With r²SCAN+rVV10, we obtain for the etch step *Hf + *OH + HBr(g) → *Hf-Br + H2O(g) (HBr turning OH into H2O) on amorphous HfO2 surface with an OH density of 6.7 nm⁻² (1.19 nm^2 surface supercell) (remark: one patch of a glass that a learned potential made) a bond distance of the new Hf–Br bond in the final state of 2.67 Å.